Computed values

ωB97M-V//ωB97X-D3(BJ) predicts that gaseous Ir(hfac)(CO)⁺ (cation of: carbonyl(hexafluoroacetylacetonato)iridium) has a GS spin multiplicity of 2.
ωB97M-V//ωB97X-D3(BJ) gives gaseous ZnCl a GS spin multiplicity of 2.